{"compound": "HfTiNbSn", "space_group": "P4mm", "method": "DFT-PBEsol", "bulk modulus [GPa]": 128}
{"compound": "Rb2LaBiTe4", "space_group": "P2/m", "method": "PET-OMAD-S (machine-learned potential)", "formation energy [eV/atom]": -0.94}
{"compound": "CsLaTl2I6", "space_group": "R3", "system": "cell parameters taken from RbLaTl2I6", "method": "SevenNet-0 (machine-learned potential)", "remark": "without LO-TO splitting", "highest zone-center phonon frequency [cm-1]": 111}
{"compound": "InGa4N5", "space_group": "R3m", "method": "DFT-PBEsol", "lowest optical phonon at the zone centre (negative if imaginary) [cm⁻¹]": 66.04}
{"compound": "Ba4Po3S", "space_group": "Pm-3m", "method": "DFT-r2SCAN", "formation energy [eV/atom]": -1.94}
{"compound": "CaTlSeI", "space_group": "R3m", "method": "AK13", "remark": "doubtful", "mean electron effective mass [m_e]": 1.19}
{"compound": "SrLaCu", "space_group": "Cmcm", "method": "DFT-PBEsol", "remark": "without LO-TO splitting", "highest zone-center phonon frequency [cm-1]": 146}
{"compound": "Mo3AlNi2", "space_group": "P3m1", "method": "PET-OMat-S (machine-learned potential)", "formation energy [eV/atom]": 0.11}
{"compound": "K3Ta2BiO9", "space_group": "P-3m1", "system": "+1.5% biaxial strain in the (0001) plane", "method": "DFT-HSE06", "volume [Å³/atom]": 13.4}
{"compound": "AuGaS2", "space_group": "R-3m", "method": "DFT-r2SCAN", "hole mass (harmonic mean over directions) [m_e]": 0.551, "shear modulus (Hill average) [GPa]": 25.72, "Young's modulus (Hill average) [GPa]": 69.94, "elastic constant C11 [GPa]": 109.5, "elastic constant C12 [GPa]": 41.03}
{"compound": "ordered AgAlS0.5Se1.5", "space_group": "C2", "system": "uniaxial [100] strain of +1.2%", "method": "r2SCAN+rVV10", "energy relative to the unstrained cell [meV/atom]": 0.452, "uniaxial stress, positive in tension [GPa]": 0.522}
{"compound": "ordered In0.5Ga0.5S", "space_group": "R3m", "system": "uniaxial [0001] strain of +1%, laterally clamped", "method": "r2SCAN+D3(BJ)", "lowest optical phonon at the zone centre (negative if imaginary) [cm⁻¹]": 19.60}
{"compound": "CaLaFe2C2", "space_group": "Imma", "method": "HSEsol", "volume [Å³/atom]": 16.2}
{"compound": "RhPt5", "space_group": "Cmmm", "system": "ε_biax = +3% in the (010) plane, all other strains zero", "method": "DFT-r2SCAN", "remark": "without LO-TO splitting", "highest zone-center phonon frequency [cm-1]": 165}
{"compound": "Ta3W4Mo", "space_group": "Pmm2", "method": "PET-OMAD-S (machine-learned potential)", "volume [Å³/atom]": 16.6}
{"compound": "ordered Cd0.25Hg0.25Zn0.5S", "space_group": "I-4", "method": "Stillinger-Weber (force field)", "lowest optical phonon at the zone centre (negative if imaginary) [cm⁻¹]": 102.9}
{"compound": "ilmenite-type MnNiO3", "space_group": "R-3", "method": "DFT-r2SCAN", "formation energy [eV/atom]": -1.75}
{"compound": "Pb3SeTe2", "space_group": "C2/c", "method": "DFT-HSE06", "computed band gap [eV]": 1.01}
{"compound": "Cr2WRh9", "space_group": "P-3m1", "method": "r2SCAN-L", "density of states within about 0.4 eV of the Fermi level [states/eV per atom]": 0.952, "spin polarisation near the Fermi level [%]": 30.30, "largest spin moment on one atom [μB]": 2.491}
{"compound": "AuLiCuPSe4", "space_group": "I-4", "system": "+1% uniaxial strain along [001]", "method": "r2SCAN+SOC", "volume [Å³/atom]": 22.2}
{"compound": "RbAlS2", "space_group": "Ama2", "method": "DFT (LDA)", "remark": "doubtful", "hole mass (harmonic mean over directions) [m_e]": 1.897}
{"compound": "Ag2CdTiTe4", "space_group": "I-42m", "method": "PET-OMat-S (machine-learned potential)", "remark": "without LO-TO splitting", "highest zone-center phonon frequency [cm-1]": 265}
{"compound": "AgTl4AlSe8", "space_group": "P-42m", "method": "SevenNet-l3i5 (machine-learned potential)", "shear modulus (Hill average) [GPa]": 7.24, "Young's modulus (Hill average) [GPa]": 19.34, "elastic constant C11 [GPa]": 28.45, "elastic constant C12 [GPa]": 17.35, "elastic constant C13 [GPa]": 16.57, "elastic constant C33 [GPa]": 21.53}
{"compound": "CrCoNi2", "space_group": "P4/mmm", "method": "DFT-r2SCAN", "density of states within about 0.2 eV of the Fermi level [states/eV per atom]": 0.970, "mean Fermi velocity [10⁵ m/s]": 2.893, "spin polarisation near the Fermi level [%]": 47.97, "largest spin moment on one atom [μB]": 2.224}
{"compound": "mercuric molybdate", "space_group": "C2/c", "method": "DFT-HSE06", "computed smallest direct gap [eV]": 4.057}
{"compound": "BaSn3O4", "space_group": "P-62c", "method": "r2SCAN+D3(BJ)-ATM", "hole mass (harmonic mean over directions) [m_e]": 0.845}
{"compound": "ordered Cd0.25Zn0.75S0.75Te0.25", "space_group": "Cm", "method": "PET-OMAD-S (machine-learned potential)", "volume [Å³/atom]": 22.6}
{"compound": "NbAgCo2Ni2", "space_group": "Imm2", "method": "DFT-HSE06", "remark": "doubtful", "formation energy [eV/atom]": -0.01}
{"compound": "CaHgO2", "space_group": "P63/mmc", "method": "vdW-DF2", "hole mass (harmonic mean over directions) [m_e]": 1.335, "shear modulus (Hill average) [GPa]": 18.48, "Young's modulus (Hill average) [GPa]": 50.78, "elastic constant C11 [GPa]": 91.32, "elastic constant C12 [GPa]": 34.36}
{"compound": "Ga4AlBP6", "space_group": "P3m1", "method": "DFT-PBEsol", "bulk modulus [GPa]": 92}
{"compound": "Au3VSe4", "space_group": "P-43m", "system": "(110)-plane biaxial strain: +1.5%", "method": "DSH", "computed smallest direct gap [eV]": 1.860}
{"compound": "ordered CdS0.8Te0.2", "space_group": "P3m1", "method": "DFT-r2SCAN", "lowest optical phonon at the zone centre (negative if imaginary) [cm⁻¹]": 14.60}